- TiNb2Pd (F-43m, no. 216): r2SCAN Im ε_inter at ħω = 3 eV 19, Im ε_inter at ħω = 5 eV 14
- U2SbN2 (I4/mmm, no. 139): r2SCAN Im ε_inter at ħω = 3 eV 12, Im ε_inter at ħω = 5 eV 6.8